Cu2Sb in P4/nmm, (101) top surface, current in that plane and perpendicular to [010], single crystal with fully diffuse surfaces by r2SCAN + a Boltzmann size-effect model (remark: not checked against measurements; its bulk resistivity comes from a calculation that missed its lab check) => thin-film resistivity at 295 K (5 nm thick) 21.5 μΩ cm, thin-film resistivity at 295 K (10 nm thick) 16.3 μΩ cm, thin-film resistivity at 295 K (20 nm thick) 13.4 μΩ cm
A15 Mo3Ge in Pm-3n, no. 223, Fuchs–Sondheimer p = 0, no grain-boundary scattering, averaged over orientations by r2SCAN + a Boltzmann size-effect model (remark: not checked against measurements; its bulk resistivity comes from a calculation that missed its lab check) => thin-film resistivity at 295 K (5 nm thick) 24.0 μΩ cm, thin-film resistivity at 295 K (10 nm thick) 19.4 μΩ cm, thin-film resistivity at 295 K (20 nm thick) 17.2 μΩ cm, thin-film resistivity at 295 K (50 nm thick) 15.9 μΩ cm
SrNi2Ge in P63/mmc, averaged over orientations, single crystal with fully diffuse surfaces by RPBE + a Boltzmann size-effect model (remark: not checked against measurements; its bulk resistivity comes from a calculation that missed its lab check) => thin-film resistivity at 295 K (5 nm thick) 74.3 μΩ cm, thin-film resistivity at 295 K (10 nm thick) 54.2 μΩ cm, thin-film resistivity at 295 K (20 nm thick) 43.5 μΩ cm, thin-film resistivity at 295 K (50 nm thick) 37.4 μΩ cm
Al2Ti in Cmmm, (110) top surface, current along [001], single crystal with fully diffuse surfaces, with the a axis shorter than b by r2SCAN + a Boltzmann size-effect model (remark: not checked against measurements; its bulk resistivity comes from a calculation that missed its lab check) => thin-film resistivity at 295 K (5 nm thick) 43.1 μΩ cm, thin-film resistivity at 295 K (10 nm thick) 33.2 μΩ cm, thin-film resistivity at 295 K (20 nm thick) 27.6 μΩ cm
β-MgPd3, Fuchs–Sondheimer p = 0, no grain-boundary scattering, averaged over orientations by r2SCAN + a Boltzmann size-effect model (remark: not checked against measurements; its bulk resistivity comes from a calculation that missed its lab check) => thin-film resistivity at 295 K (5 nm thick) 17.8 μΩ cm, thin-film resistivity at 295 K (10 nm thick) 13.4 μΩ cm, thin-film resistivity at 295 K (20 nm thick) 10.9 μΩ cm, thin-film resistivity at 295 K (50 nm thick) 9.29 μΩ cm
L12 Cu3Au in Pm-3m, no. 221, J ∥ [001] on (110), single crystal, Fuchs-Sondheimer-type diffuse surfaces with p = 0 by r2SCAN + a Boltzmann size-effect model (remark: not checked against measurements; its bulk resistivity comes from a calculation that missed its lab check) => thin-film resistivity at 295 K (5 nm thick) 10.9 μΩ cm, thin-film resistivity at 295 K (10 nm thick) 7.31 μΩ cm, thin-film resistivity at 295 K (20 nm thick) 5.27 μΩ cm
C49 TiSi2, (101)-oriented single crystal, current in the (101) plane at 90° to [10-1], completely diffuse boundary scattering at the surfaces by r2SCAN + a Boltzmann size-effect model (remark: not checked against measurements; its bulk resistivity comes from a calculation that missed its lab check) => thin-film resistivity at 295 K (5 nm thick) 85.5 μΩ cm, thin-film resistivity at 295 K (10 nm thick) 62.2 μΩ cm, thin-film resistivity at 295 K (20 nm thick) 49.4 μΩ cm
Al-Mo compound Al8Mo3 in C2/m, no. 12, J ∥ [010] on (001), single crystal, Fuchs-Sondheimer-type diffuse surfaces with p = 0 by r2SCAN + a Boltzmann size-effect model (remark: not checked against measurements; its bulk resistivity comes from a calculation that missed its lab check; it has a gap in HSE06, so may be no metal) => thin-film resistivity at 295 K (5 nm thick) 1260 μΩ cm, thin-film resistivity at 295 K (10 nm thick) 874 μΩ cm, thin-film resistivity at 295 K (20 nm thick) 643 μΩ cm
L12 Al3Lu in Pm-3m, (110) top surface, current in that plane and perpendicular to [001], single crystal with fully diffuse surfaces by r2SCAN + a Boltzmann size-effect model (remark: not checked against measurements; its bulk resistivity comes from a calculation that missed its lab check) => thin-film resistivity at 295 K (5 nm thick) 16.8 μΩ cm, thin-film resistivity at 295 K (10 nm thick) 12.1 μΩ cm, thin-film resistivity at 295 K (20 nm thick) 9.44 μΩ cm
bcc Nb, J ∥ [10-1] on (111), single crystal, Fuchs-Sondheimer-type diffuse surfaces with p = 0 by r2SCAN + a Boltzmann size-effect model (remark: the phonons aren't converged) => thin-film resistivity at 295 K (5 nm thick) 23.2 μΩ cm, thin-film resistivity at 295 K (10 nm thick) 21.3 μΩ cm, thin-film resistivity at 295 K (20 nm thick) 20.4 μΩ cm
MgIn in P4/mmm, averaged over orientations, single crystal with fully diffuse surfaces by PBEsol + a Boltzmann size-effect model (remark: not checked against measurements; its bulk resistivity comes from a calculation that missed its lab check) => thin-film resistivity at 295 K (5 nm thick) 12.9 μΩ cm, thin-film resistivity at 295 K (10 nm thick) 9.15 μΩ cm, thin-film resistivity at 295 K (20 nm thick) 7.12 μΩ cm, thin-film resistivity at 295 K (50 nm thick) 5.89 μΩ cm
lithium copper silicide (LiCu2Si) in Fm-3m, no. 225, J ∥ [10-1] on (111), single crystal, Fuchs-Sondheimer-type diffuse surfaces with p = 0 by r2SCAN + a Boltzmann size-effect model (remark: not checked against measurements; its bulk resistivity comes from a calculation that missed its lab check) => thin-film resistivity at 295 K (5 nm thick) 14.6 μΩ cm, thin-film resistivity at 295 K (10 nm thick) 10.1 μΩ cm, thin-film resistivity at 295 K (20 nm thick) 7.65 μΩ cm
RhZn in Pm-3m, (110) top surface, current in that plane and perpendicular to [001], single crystal with fully diffuse surfaces by r2SCAN + a Boltzmann size-effect model (remark: not checked against measurements; its bulk resistivity comes from a calculation that missed its lab check) => thin-film resistivity at 295 K (5 nm thick) 9.66 μΩ cm, thin-film resistivity at 295 K (10 nm thick) 7.13 μΩ cm, thin-film resistivity at 295 K (20 nm thick) 5.75 μΩ cm
α-Ta, (001)-oriented single crystal, current in the (001) plane at 90° to [100], completely diffuse boundary scattering at the surfaces by r2SCAN + a Boltzmann size-effect model => thin-film resistivity at 295 K (5 nm thick) 18.6 μΩ cm, thin-film resistivity at 295 K (10 nm thick) 16.1 μΩ cm, thin-film resistivity at 295 K (20 nm thick) 15.0 μΩ cm
beta-ZrSi in Cmcm, (010) top surface, current in that plane and perpendicular to [001], single crystal with fully diffuse surfaces by r2SCAN + a Boltzmann size-effect model (remark: not checked against measurements; its bulk resistivity comes from a calculation that missed its lab check) => thin-film resistivity at 295 K (5 nm thick) 33.4 μΩ cm, thin-film resistivity at 295 K (10 nm thick) 24.6 μΩ cm, thin-film resistivity at 295 K (20 nm thick) 19.6 μΩ cm
Ru-Al compound Ru2Al3 in I4/mmm, no. 139, J ∥ [1-10] on (110), single crystal, Fuchs-Sondheimer-type diffuse surfaces with p = 0 by r2SCAN + a Boltzmann size-effect model (remark: not checked against measurements; its bulk resistivity comes from a calculation that missed its lab check) => thin-film resistivity at 295 K (5 nm thick) 23.9 μΩ cm, thin-film resistivity at 295 K (10 nm thick) 16.3 μΩ cm, thin-film resistivity at 295 K (20 nm thick) 11.7 μΩ cm
Au-Be compound Au2Be in I4/mmm, no. 139, Fuchs–Sondheimer p = 0, no grain-boundary scattering, averaged over orientations by r2SCAN + SOC + a Boltzmann size-effect model (remark: not checked against measurements; its bulk resistivity comes from a calculation that missed its lab check) => thin-film resistivity at 295 K (5 nm thick) 18.4 μΩ cm, thin-film resistivity at 295 K (10 nm thick) 14.1 μΩ cm, thin-film resistivity at 295 K (20 nm thick) 11.8 μΩ cm, thin-film resistivity at 295 K (50 nm thick) 10.5 μΩ cm
θ-TaN, J ∥ [11-20] on (0001), single crystal, Fuchs-Sondheimer-type diffuse surfaces with p = 0 by r2SCAN + a Boltzmann size-effect model (remark: not checked against measurements; its bulk resistivity comes from a calculation that missed its lab check) => thin-film resistivity at 295 K (5 nm thick) 152 μΩ cm, thin-film resistivity at 295 K (10 nm thick) 99.7 μΩ cm, thin-film resistivity at 295 K (20 nm thick) 68.4 μΩ cm
Au-Cd compound Au3Cd in Pm-3m, no. 221, (110)-oriented single crystal, current in the (110) plane at 90° to [001], completely diffuse boundary scattering at the surfaces by r2SCAN + a Boltzmann size-effect model (remark: not checked against measurements; its bulk resistivity comes from a calculation that missed its lab check) => thin-film resistivity at 295 K (5 nm thick) 16.6 μΩ cm, thin-film resistivity at 295 K (10 nm thick) 11.3 μΩ cm, thin-film resistivity at 295 K (20 nm thick) 8.61 μΩ cm
Al4Ca in I4/mmm, (110) top surface, current in that plane and perpendicular to [1-10], single crystal with fully diffuse surfaces by r2SCAN + a Boltzmann size-effect model (remark: not checked against measurements; its bulk resistivity comes from a calculation that missed its lab check) => thin-film resistivity at 295 K (5 nm thick) 95.4 μΩ cm, thin-film resistivity at 295 K (10 nm thick) 72.3 μΩ cm, thin-film resistivity at 295 K (20 nm thick) 60.0 μΩ cm
Cu3Au-type VIr3, Fuchs–Sondheimer p = 0, no grain-boundary scattering, averaged over orientations by r2SCAN + a Boltzmann size-effect model (remark: not checked against measurements; its bulk resistivity comes from a calculation that missed its lab check) => thin-film resistivity at 295 K (5 nm thick) 21.2 μΩ cm, thin-film resistivity at 295 K (10 nm thick) 16.2 μΩ cm, thin-film resistivity at 295 K (20 nm thick) 13.5 μΩ cm, thin-film resistivity at 295 K (50 nm thick) 11.8 μΩ cm
epsilon1-Cu3Ge in Pmmn, (001) top surface, current in that plane and perpendicular to [100], single crystal with fully diffuse surfaces, with the a axis shorter than b by r2SCAN + a Boltzmann size-effect model (remark: not checked against measurements; its bulk resistivity comes from a calculation that missed its lab check) => thin-film resistivity at 295 K (5 nm thick) 14.8 μΩ cm, thin-film resistivity at 295 K (10 nm thick) 11.3 μΩ cm, thin-film resistivity at 295 K (20 nm thick) 9.42 μΩ cm
ScNi2Ga in Fm-3m, (110) top surface, current in that plane and perpendicular to [1-10], single crystal with fully diffuse surfaces by r2SCAN + a Boltzmann size-effect model (remark: not checked against measurements; its bulk resistivity comes from a calculation that missed its lab check) => thin-film resistivity at 295 K (5 nm thick) 27.1 μΩ cm, thin-film resistivity at 295 K (10 nm thick) 24.5 μΩ cm, thin-film resistivity at 295 K (20 nm thick) 23.1 μΩ cm
lithium carbide (LiC6) in P6/mmm, no. 191, J ∥ [0001] on (10-10), single crystal, Fuchs-Sondheimer-type diffuse surfaces with p = 0 by r2SCAN + a Boltzmann size-effect model (remark: not checked against measurements; its bulk resistivity comes from a calculation that missed its lab check) => thin-film resistivity at 295 K (5 nm thick) 64.1 μΩ cm, thin-film resistivity at 295 K (10 nm thick) 43.3 μΩ cm, thin-film resistivity at 295 K (20 nm thick) 30.7 μΩ cm
magnesium nickel silicide (Mg2Ni3Si) in R-3m, no. 166, J ∥ [11-20] on (0001), single crystal, Fuchs-Sondheimer-type diffuse surfaces with p = 0 by r2SCAN + a Boltzmann size-effect model (remark: not checked against measurements; its bulk resistivity comes from a calculation that missed its lab check) => thin-film resistivity at 295 K (5 nm thick) 68.3 μΩ cm, thin-film resistivity at 295 K (10 nm thick) 47.9 μΩ cm, thin-film resistivity at 295 K (20 nm thick) 35.8 μΩ cm
fluorite-type PtAl2 in Fm-3m, (110) top surface, current in that plane and perpendicular to [1-10], single crystal with fully diffuse surfaces by r2SCAN + a Boltzmann size-effect model (remark: not checked against measurements; its bulk resistivity comes from a calculation that missed its lab check) => thin-film resistivity at 295 K (5 nm thick) 13.7 μΩ cm, thin-film resistivity at 295 K (10 nm thick) 10.6 μΩ cm, thin-film resistivity at 295 K (20 nm thick) 8.76 μΩ cm
Au-In-Ga compound Au2InGa2 in P63/mmc, no. 194, J ∥ [11-20] on (0001), single crystal, Fuchs-Sondheimer-type diffuse surfaces with p = 0 by r2SCAN + a Boltzmann size-effect model (remark: not checked against measurements; its bulk resistivity comes from a calculation that missed its lab check) => thin-film resistivity at 295 K (5 nm thick) 18.3 μΩ cm, thin-film resistivity at 295 K (10 nm thick) 13.9 μΩ cm, thin-film resistivity at 295 K (20 nm thick) 11.6 μΩ cm
calcium nickel silicide (CaNi2Si2) in I4/mmm, no. 139, Fuchs–Sondheimer p = 0, no grain-boundary scattering, averaged over orientations by PBEsol + a Boltzmann size-effect model (remark: not checked against measurements; its bulk resistivity comes from a calculation that missed its lab check) => thin-film resistivity at 295 K (5 nm thick) 21.6 μΩ cm, thin-film resistivity at 295 K (10 nm thick) 17.0 μΩ cm, thin-film resistivity at 295 K (20 nm thick) 14.6 μΩ cm, thin-film resistivity at 295 K (50 nm thick) 13.2 μΩ cm
yttrium cobalt boride (YCo2B2) in I4/mmm, no. 139, (001)-oriented single crystal, current in the (001) plane at 90° to [100], completely diffuse boundary scattering at the surfaces by r2SCAN + a Boltzmann size-effect model (remark: not checked against measurements; its bulk resistivity comes from a calculation that missed its lab check) => thin-film resistivity at 295 K (5 nm thick) 36.3 μΩ cm, thin-film resistivity at 295 K (10 nm thick) 26.0 μΩ cm, thin-film resistivity at 295 K (20 nm thick) 20.1 μΩ cm
body-centered cubic Mo, J ∥ [1-11] on (110), single crystal, Fuchs-Sondheimer-type diffuse surfaces with p = 0 by r2SCAN + a Boltzmann size-effect model => thin-film resistivity at 295 K (5 nm thick) 9.69 μΩ cm, thin-film resistivity at 295 K (10 nm thick) 7.79 μΩ cm, thin-film resistivity at 295 K (20 nm thick) 6.60 μΩ cm
face-centered cubic Au, J ∥ [10-1] on (111), single crystal, Fuchs-Sondheimer-type diffuse surfaces with p = 0 by r2SCAN + a Boltzmann size-effect model => thin-film resistivity at 295 K (5 nm thick) 8.15 μΩ cm, thin-film resistivity at 295 K (10 nm thick) 5.76 μΩ cm, thin-film resistivity at 295 K (20 nm thick) 4.42 μΩ cm
rhodium boride (RhB) in P63/mmc, no. 194, (10-10)-oriented single crystal, current in the (10-10) plane at 90° to [-12-10], completely diffuse boundary scattering at the surfaces by r2SCAN + a Boltzmann size-effect model (remark: not checked against measurements; its bulk resistivity comes from a calculation that missed its lab check) => thin-film resistivity at 295 K (5 nm thick) 14.0 μΩ cm, thin-film resistivity at 295 K (10 nm thick) 10.2 μΩ cm, thin-film resistivity at 295 K (20 nm thick) 8.05 μΩ cm